Simulation summary

[DFT-PBEsol] cubic Cs2ScTlCl6 (#225), -0.8% biaxial strain in the (001) plane: density = 3.751 g/cm³, average nearest-neighbour interatomic distance = 2.789 Å, min. Sc–1NN distance = 2.459 Å, maximum distance from Sc to its first-shell neighbors = 2.474 Å, lattice strain perpendicular to the (001) planes = 0.254 %
[DFT-PBEsol] orthorhombic Ga2AlAs3 (#44), -2% biaxial strain in the (001) plane (remark: without LO-TO splitting): maximum zone-center phonon frequency (no LO-TO splitting) = 369 cm⁻¹